Simulation summary

With MACE-MPA-0+D3(BJ) (machine-learned potential), we obtain for tetradymite-type Sb₂SeTe₂ (+1.5% isotropic strain within the (0001) plane) a wavenumber of the lowest-lying optical phonon at the Brillouin zone centre (negative if imaginary) of 53.81 1/cm.